First-principles data

ScFeGe in I4/mmm, spins alternating (100) planes by AM05 (remark: doubtful: it includes the strain energy of another functional's geometry) -> total energy with respect to the ferromagnetically initialised solution 0.78 meV per Fe atom
Fe₃AlGe₂ in P6/mmm, spin polarization neglected by RPA@PBEsol (remark: doubtful: it includes the strain energy of another functional's geometry) -> total energy with respect to the ferromagnetically initialised solution 289.4 meV per Fe atom